r²SCAN predicts that the (110) Pd4Cu surface (space group #139) (3.9 Å film) (remark: doubtful) has a density of states within about 0.2 eV of the Fermi level of 1.707 states/eV per atom.
PBEsol gives the (10-10) surface of Zr2V3Pt (space group P63/mmc) (4.4 Å film) a density of states within about 0.2 eV of the Fermi level of 1.645 states/eV per atom.
PBEsol gives the (110) HfZrCSi surface (space group #123) (12.5 Å film) a density of states within about 0.2 eV of the Fermi level of 0.231 states/eV per atom.
HSE06 gives the (100) RhCuSe4 surface (space group #10) (9.6 Å film) a density of states within about 0.2 eV of the Fermi level of 0.358 states/eV per atom.